Calculated properties

At the RPBE level, Si2H6 adsorbed on bare Pd(111) (coverage 0.95 per nm², reacted: split into 2 × SiH (on Pd) and 4 × H (on Pd), 4 Si-H and 1 Si-Si bonds opened) shows a d$_{min}$(Si_ads-Pd_surf) of 2.26 Å.